Simulation summary

Compound	System	Theory	Remark	Result
gas-phase dissociation AlMe(nBu)⁺ → Al(nBu) + CH3⁺	-	ωB97M-V//ωB97X-D3(BJ)	not checked against measurements	dissociation energy at 0 K 6.09 eV
bare hexagonal La2O3(0001)	reaction LaCl3(PMe3)2* + 3 H* (on O) → La vacancy holding 3 H + LaCl3(PMe3)2(g) at a top La atom (originally bonded to 6 O), 1.20 nm² cell	HSE06-D3(BJ)//r2SCAN+rVV10	not checked against measurements; a state may be metastable; the last uptake includes an O atom's return to its site	desorption energy of the etch product 4.78 eV
Cl-transfer step from adsorbed Al(CH₃)₃Cl to the Mo(111) surface, Al(CH₃)₃Cl* → Al(CH₃)₃* + Cl*	-	r2SCAN+rVV10//rev-vdW-DF2	this method puts whole depositions too far uphill	reaction energy (each species adsorbed separately) -1.85 eV
freestanding (011)-oriented monoclinic ZrO₂ (P21/c) thin film with a thickness of 5 cation layers	bare	PBEsol on r2SCAN+rVV10 geometries	not checked against measurements	surface energy (mean of both faces) 1.6 J/m²; energy relative to the bulk monoclinic (P21/c) phase 775.7 meV per cation; magnitude of the difference between its faces' vacuum levels 0.36 eV
amorphous Ga-Zn oxide (Ga:Zn = 5:1)	O atom (bonded to 2 Ga and 2 Zn at 1.87 to 2.26 Å), defect-free, quenched sample 1	LAK on r2SCAN geometries	such values missed their lab check; a learned potential made the glass	quadrupole coupling C_Q of ¹⁷O 3.26 MHz
amorphous Al₂O₃ surface bearing 7.2 OH groups per nm²	reaction O-H* + MoO2Cl2 → O-MoO2Cl* + HCl at a full inhibitor layer of 1-octanethiol (bound by OctSH + OH* → C8H17S* + H2O; 4.5 per nm²), 1.11 nm² cell	r2SCAN+rVV10	not checked against measurements; one patch of a glass that a learned potential made; the separated products may be too high; the slab has a lower form	reaction energy (from the separated reactants to the separated products) 0.80 eV
pair of neutral Si and Tl atoms in vacuum	lowest electronic state found, head-on collision, by centre-of-mass energy	scalar-relativistic PBE0	not checked against measurements	distance of closest approach (at 300 eV) 0.831 Å; distance of closest approach (at 1000 eV) 0.587 Å; distance of closest approach (at 3000 eV) 0.4089 Å
reaction Ru(PhEt)(chd)* → Ru(PhEt)* + chd* on Ru(10-15)	PhEt: ethylbenzene, chd: 1,3-cyclohexadiene	optB88-vdW//rev-vdW-DF2	the same calculation in rev-vdW-DF2 missed its lab check; a bond is so stretched that an adsorbate may be little more than its pieces	activation barrier from the adsorbed reactant 0.54 eV